Computed values

Q: What does r²SCAN give for Sc6MnZnN2 (R32) (remark: doubtful: it includes the strain energy of another functional's geometry)?
A: The energy of mixing from Sc3ZnN and Sc3MnN in the R-3c structure is 9.375 meV/atom.